First-principles data

AgBr (P-421m) by r2SCAN+rVV10 -> formation energy per atom -0.41 eV atom⁻¹ [measured: AgBr (Fm-3m): formation enthalpy = -100.37 kJ/mol (298 K)]